r²SCAN+rVV10//rev-vdW-DF2 gives the reaction Si2H6* → SiH3SiH2* + H* on Ru(0001) precovered with 2.5 acac per nm² (1.59 nm² cell, acac: acetylacetonate) (remark: the same calculation in rev-vdW-DF2 missed its lab check on clean surfaces' barriers; an adsorbate has partly split; an adsorbed state may be short-lived; it may split as it lands; the top lies below the separated reactants or products) an Ea from the adsorbed reactant of 0.17 eV.
RPBE gives a Si dangling bond (backed by two Si and one Ge, a centre of the Pb family) near the interface of SiO2 on pseudomorphic Si0.5Ge0.5(001) with the in-plane lattice constant of Si (0.9 Å into the Si0.5Ge0.5 from interface 1, total charge 0, reaction: Si• + HF → Si-F + H) (remark: one path at one site in one model; the released atom ends up bonded, not free; an end point may not be fully relaxed; not checked against measurements) an IS energy referenced to the separated reactants, neutral dangling bond and gas-phase HF of 0.19 eV.
r²SCAN+rVV10 gives the (10-10) face of hafnium disulphide (HfS2) (No. 164) (1T, 15.7 Å slab relaxed in the 1×1 in-plane cell, split between atomic planes 1.05 Å apart, S on both outer faces) (remark: may depend on the slab's thickness; may be a surface state) an ionization energy from the highest occupied level of 6.81 eV.
r²SCAN+rVV10 predicts that initially bare Rh(100), after adsorbing 10.5 Br per nm² (1.15 nm² cell) (remark: a rebuilt layer, which a real surface needn't reach; its electronic state is in doubt; r2SCAN+rVV10's magnetism here may be an artefact; this method missed its lab check on level shifts) has a Φ of 6.31 eV and a ΔΦ relative to the unmodified surface of 1.11 eV.
HSE06-D3(BJ)//r²SCAN+rVV10 with a ωB97M-V cluster correction gives the reaction O-H* + MgCp2 → O-Mg(C5H5)* + CpH (first ligand exchange) on a-SiO2 (4.1 OH/nm²) (1.45 nm² supercell) (remark: not checked against measurements; a ligand has slipped in that state; one patch of a glass that a learned potential made; the reference surface relaxed to a lower form) an E_ads before reaction (negative = bound) of -1.11 eV.
HSE06-D3(BJ)//r²SCAN+rVV10 gives the reaction Mn* + 2 Cl* + 2 CH3OH(g) → Mn vacancy + Mn(OCH3)2(g) + 2 HCl(g) at a top Mn atom (originally bonded to 5 Cl) on MnCl2(10-14) (1.58 nm² cell) (remark: r2SCAN+rVV10 missed its lab check on which materials etch) a ΔE_rxn per atom removed (overall reaction) of 4.93 eV.
r2SCAN predicts that an O atom (bonded to 2 Ga and 1 Zn; 3.79 Å from the defect) at an O vacancy (charge 0; the missing O was bonded to 2 Ga and 1 Zn; nearest metals Ga at 1.4 Å, Zn at 1.7 Å, Ga at 1.8 Å, Zn at 3.3 Å and Ga at 3.5 Å) in amorphous Ga-Zn-O with Ga:Zn = 2:1 (remark: such values missed their lab check; a learned potential made the glass) has a ¹⁷O NMR quadrupolar coupling parameter C_Q of 5.33 MHz and a quadrupolar asymmetry parameter ηQ of 0.74.
PBE0-D3(BJ)/SMD//B3LYP-D4 with 12 explicit outer waters gives [La(C6H6O7)(H2O)7]⁺ = [La(C6H5O7)(H2O)6] + H2O + H⁺ (aqueous) (ligand, in any protonation state: citrate) (remark: the same calculation in ωB97M-V/SMD missed its lab check; the method's mean absolute error on like measurements is 2.2 log units) an acid ionization constant (pK_a) at 25 °C of -0.7.
r2SCAN gives the H–Ta complex (H(i)–Ta(Hf)) in monoclinic hafnium dioxide (total spin moment of 0 μB in the +2 charge state and 1 μB in the +1 charge state, with a metastable structure in the +1 charge state) (remark: one charge is never the lowest (negative U); the pair isn't bound at some charges; from an extrapolated curve; such barriers missed their lab check, and real ones can be far lower) a classical barrier to electron trapping by the defect in charge state +2, from configuration-coordinate curves of 0.01 eV and a Marcus barrier for electron capture in charge state +2 of 0.00 eV.
HSE06 on r²SCAN geometries gives an O atom (bonded to 4 In; 3.04 Å from the defect) at an O vacancy (charge 0; the missing O was bonded to 3 In; nearest metals In at 1.8 Å, In at 1.9 Å, In at 2.4 Å, Zn at 3.0 Å and In at 3.8 Å) in amorphous In-Zn oxide (In:Zn = 5:1) (remark: such values missed their lab check; a learned potential made the glass) a ¹⁷O NMR quadrupolar coupling parameter C_Q of -2.33 MHz.
r²SCAN+rVV10 gives wurtzite BeO alloyed with Zn at 4.17% of the cation sites (zero external stress, single Be46Zn2O48 SQS cell, concerted ferroelectric switching via layered hexagonal geometry) a switched charge density along c divided by two (Ps) of 122.3 μC cm⁻², an average anion displacement relative to the cations of 1.079 Å and an average effective charge carried by an anion during switching of -1.98 e.
harmonic transition-state theory on r²SCAN+rVV10//rev-vdW-DF2 gives the reaction Mo((CH3)3CN)2(N(CH3)2)2* → Mo((CH3)3CN)2(CH3NCH2)(N(CH3)2)* + H* on Mo(321) precovered with 7.8 O per nm² (1.67 nm² cell) (remark: the same calculation in rev-vdW-DF2 missed its lab check on clean surfaces' barriers; the layer rearranges into a higher form than its reference, and a lower one may exist; may be too fast, as any rise to the separated fragments isn't counted) a base-10 logarithm of the reaction probability per incident gas molecule at 300 °C, if not blocked by the layer of 0.0.
optB88-vdW//rev-vdW-DF2 gives the reaction RuCl2(CO)3* → RuCl2(CO)2* + CO* on Ru/Si-terminated CsCl-type RuSi(110) precovered with 5.1 Cl per nm² (surface cell area 0.97 nm²) (remark: the same calculation in rev-vdW-DF2 missed its lab check on clean surfaces' barriers; the saddle has no imaginary mode on a rigid slab; the layer rearranges into a higher form than its reference, and a lower one may exist) an ETS − E(gas-phase reactant) of -1.55 eV and a change in transition-state energy from the clean surface, with both energies relative to the gas of 1.10 eV.
r²SCAN+rVV10 predicts that a free-standing (100) film of 6 cation layers cut from polar orthorhombic (Pca21) Hf0.5Zr0.5O2 (polar axis c, Hf and Zr in alternate planes, 1×2 cell, bare, doped with 2 Sm for Hf and 1 O vacancy per 51 Å² cell, dopants in the second cation layer at the face with the lower vacuum level before doping) (remark: not checked against measurements) has an average change in bond vectors upon doping, cation layer 1 counted from the side whose vacuum level is higher before doping of 0.01 Å, an average change in bond vectors upon doping, cation layer 2 counted from the side whose vacuum level is higher before doping of 0.01 Å, an average change in bond vectors upon doping, cation layer 3 counted from the side whose vacuum level is higher before doping of 0.04 Å, an average change in bond vectors upon doping, cation layer 4 counted from the side whose vacuum level is higher before doping of 0.13 Å, an average change in bond vectors upon doping, cation layer 5 counted from the side whose vacuum level is higher before doping of 0.37 Å and an average change in bond vectors upon doping, cation layer 6 counted from the side whose vacuum level is higher before doping of 0.43 Å.
r²SCAN+rVV10 gives zinc blende ZnO with Li on 4.17% of the cation sites and Y on 4.17% of the cation sites (stress-free, one quasi-random Zn44Li2Y2O48 cell) an effective number of nearest neighbors of Zn of 4.0, an average bond distance of Zn to its bonded neighbors of 1.966 Å, an effective number of nearest neighbors of Y of 4.0, an average bond distance of Y to its bonded neighbors of 2.131 Å, an effective number of nearest neighbors of Li of 3.9 and an average bond distance of Li to its bonded neighbors of 1.961 Å.
r2SCAN predicts that V_O + H near the interface of amorphous Al2O3 on beta-Ga2O3(-201) (in the amorphous Al2O3, 1.4 Å away from interface 1) (remark: one site in one model; the passivant doesn't stay bonded at the defect; its depth differs with its charge; the same calculation in HSE06 missed its lab check) has an ε(+3/+1) above the β-Ga2O3 valence band maximum of 2.21 eV.
PBE0-D3(BJ) on r²SCAN+rVV10 geometries predicts that the reaction Si-N + HBr → Si-Br + H-N of one molecule with one Si-N bond in silicon-rich hydrogenated amorphous silicon nitride (SiN:H) with 13% H (modelled as Si52N56H16) (at one 1.74 Å bond picked for a low transition state and for a low product, with the attacked Si bonded to 2 N and 2 Si, and the leaving N to 1 H and 2 Si at angles of 113° and 138° to the bond) (remark: barely checked against measurements; the glass is a bond-switching model; probably about 0.2 eV too low, to judge by coupled cluster on molecules; the attacked bond doesn't fully break) has a transition state energy ETS (referenced to the free gas and pristine glass) of -0.22 eV and a barrier to reaction from the molecule's energetically most favourable state beside the bond of 0.20 eV.
r²SCAN+rVV10 gives a rearranged form of bare C54-TiSi2(001), after adsorbing 11.5 O per nm² (1.57 nm² cell) (remark: a rebuilt layer, which a real surface needn't reach; r2SCAN+rVV10's magnetism here may be an artefact) a mean Bader charge (added O bonded to 1 Si and 2 Ti, with at least one of those over 0.6 Å above it) of -1.52 e, a mean O-Ti bond length (added O bonded to 1 Si and 2 Ti, with at least one of those over 0.6 Å above it) of 2.052 Å and a mean O-Si bond length (added O bonded to 1 Si and 2 Ti, with at least one of those over 0.6 Å above it) of 1.654 Å.
r²SCAN+rVV10 gives a rearranged OH-bearing amorphous Ta2O5 surface at an adsorbed HCl coverage of 6.3 nm⁻² (1.27 nm² surface cell) (remark: a rebuilt layer, which a real surface needn't reach; from a provisional projection; one patch of a glass that a learned potential made; the starting surface has a lower form) a mean Cl-Ta ICOHP for added chlorine bonded to 1 Ta of -4.32 eV and a mean Cl-Ta bond order (ICOBI) for added Cl bonded to 1 Ta of 0.69.
r²SCAN molecular dynamics predicts that the recoil ejection of SiCl from the surface of pristine Si(100) in the p(2×2) buckled-dimer reconstruction after an uptake of 1.7 HCl nm⁻² (9.443 eV center-of-mass recoil of SiCl along the outward normal, with its Si atom 1.94 Å below the highest atom and 3 Si-Si bonds to the substrate, cell area 1.18 nm², T = 0 K, one trajectory) has a ΔE_pot(t = 9.75 fs) of 0.94 eV, a ΔE_pot(t = 20.26 fs) of 2.75 eV, a ΔE_pot(t = 33.87 fs) of 4.67 eV, a ΔE_pot(t = 49.2 fs) of 5.71 eV, a ΔE_pot(t = 66.8 fs) of 6.45 eV and a ΔE_pot(t = 91 fs) of 6.78 eV.
rev-vdW-DF2 predicts that adsorbed CH2CH2I on Ir(111) bearing 1.9 preadsorbed 1,1,1,5,5,5-hexafluoroacetylacetonate (hfac) groups per nm² (1.61 nm² cell, hfac: hexafluoroacetylacetonate) (remark: this method missed its lab check on clean surfaces) has a formation energy relative to CH4(g), HI(g) and H2(g) of 0.47 eV.
TASK on r²SCAN geometries predicts that Li-substituted ZnTe (F-43m, 1.56% Li occupancy on the Zn site, 2.8×10²⁰ cm⁻³) (periodic dopant array, charge state q = 0, cell fixed to the undoped r2SCAN+rVV10 lattice, no SOC) (remark: not checked against measurements) has a Fermi level depth below the valence band maximum (undoped host, rigid-band approximation, same hole concentration) of 0.104 eV and a N(EF) of the undoped host with rigid bands at the same hole concentration of 4.1e+21 per eV per cm³.
PBE0-D3(BJ)//ωB97X-D3(BJ) predicts that the gas-phase conversion of Ta(CH3O)2(NH2)3 to Ta(CH3O)(NH2)4 via protonolysis by NH3 with release of CH3OH (remark: the same calculation in ωB97M-V missed its lab check on activation energies; the saddle lies below the separated products) has a 298 K activation enthalpy for the singlet channel measured from the separated-reactant asymptote of 38.8 kJ/mol.
harmonic transition-state theory on optB88-vdW//rev-vdW-DF2 predicts that the reaction NiCp(NO)* → Ni(NO)* + (Cp)* on Si-terminated NiSi2(111) precovered with 5.2 CH3 per nm² (surface cell area 1.15 nm²) (remark: the same calculation in rev-vdW-DF2 missed its lab check on clean surfaces' barriers; may be too fast, as any rise to the separated fragments isn't counted) has a log₁₀ of the forward rate constant kf (s⁻¹) at 200 °C of 0.8, a log₁₀ of the forward rate constant kf (s⁻¹) at 300 °C of 3.0, a log₁₀ of the forward rate constant kf (s⁻¹) at 400 °C of 4.6 and a base-10 logarithm of the reaction probability per incident gas molecule at 300 °C, if not blocked by the layer of -4.4.